Simulation summary

Formula, Space group, System, Method, Result
TaHfInO6, P4_2nm, temperature: 300, r²SCAN, lattice thermal conductivity along c at 300 K by the Boltzmann equation in r2SCAN 12.79 W/(m K)
Ge3As4, I-42m, -, HSE, computed band gap 0.2 eV
FeAu2RhO4, P2/m, -, r2SCAN+U, bulk modulus 174 GPa
Li4TaH9, R3, -, r²SCAN, energy of formation -0.3 eV per atom
GaAlP2, P3m1, -, r²SCAN, density 3.22 g/cm³; energy above competing phases 11 meV/atom; cohesive energy 3.93 eV/atom
RuWP, Pnma, -, r²SCAN, volume 13 Å³ per atom
ordered K0.5Na0.5Cu3S2, Cm, -, HSE, computed band gap 1.3 eV
NbScN, P4/mmm, -, GGA-PBEsol, density 6.18 g/cm³; energy above competing phases 95 meV/atom; states at Fermi level 0.63 per eV per atom